Simulation summary

Calculations on dissolved Ni in TiAl3 (I4/mmm) (rich limits set by the pure elements or spontaneous vacancies, ignoring other compounds) with PBEsol on r2SCAN geometries (remark: the same calculation in r2SCAN missed its lab check; this route is in doubt) yield a Q (V_Al mechanism, equilibrium, Ti-rich, from the most stable site) of 3.09 eV and a Q (V_Al mechanism, equilibrium, Al-rich, from the most stable site) of 4.46 eV.

With PBEsol on r2SCAN geometries, we obtain for Hf dissolved in scandium trialuminide (Pm-3m, #221) (chemical-potential range limited by precipitation of the pure elements or by vacancies forming spontaneously, without other compounds as competing phases) (remark: the same calculation in r2SCAN missed its lab check; this route is in doubt) a Q (V_Al mechanism, equilibrium, Al-rich, from the most stable site) of 5.43 eV and a Q (V_Al mechanism, equilibrium, Sc-rich, from the most stable site) of 2.27 eV.